DFT results

At the HSE06 level, a (11-20)-oriented Ru₂CoNi₂Al₃ surface (#160) (4.1 Å film) shows a density of states within about 0.2 eV of the Fermi level of 0.237 states/eV per atom, a spin polarisation near the Fermi level of 12.06 % and a largest spin moment on one atom of 2.276 μB.
At the r2SCAN level, a (100)-oriented MgMnGe surface (#129) (3.8 Å film) shows a density of states within about 0.2 eV of the Fermi level of 0.599 states/eV per atom, a spin polarisation near the Fermi level of -10.77 % and a largest spin moment on one atom of 3.490 μB.
At the LDA level, a (11-20)-oriented YPtP surface (#187) (12.2 Å film) shows a density of states within about 0.2 eV of the Fermi level of 0.386 states/eV per atom.
At the r2SCAN level, a (001) slab of VPt₃ (about 9 Å thick ({0001} on the underlying hexagonal axes), with Pd for the outermost Pt) (remark: doubtful) shows a density of states within about 0.2 eV of the Fermi level of 0.832 states/eV per atom, a spin polarisation near the Fermi level of 18.70 % and a largest spin moment on one atom of 1.802 μB.
According to HSE06, Sc₆Ga₂N (#225) has a density of states within about 0.2 eV of the Fermi level of 0.764 states/eV per atom.
At the HSE06 level, a (100)-oriented CoTi₂S₄ surface (#12) (11.0 Å film) shows a density of states within about 0.2 eV of the Fermi level of 0.210 states/eV per atom, a spin polarisation near the Fermi level of 40.03 % and a largest spin moment on one atom of 1.436 μB.
According to PBEsol, a (100)-oriented Mn₂CrCGe surface (#140) (5.2 Å film) (remark: doubtful) has a density of states within about 0.2 eV of the Fermi level of 0.681 states/eV per atom, a spin polarisation near the Fermi level of 40.07 % and a largest spin moment on one atom of 2.356 μB.
According to TM, a (001) film of CmAs (about 12 Å thick, with Y for the outermost Cm) has a density of states within about 0.2 eV of the Fermi level of 0.094 states/eV per atom, a spin polarisation near the Fermi level of 55.15 % and a largest spin moment on one atom of 6.702 μB.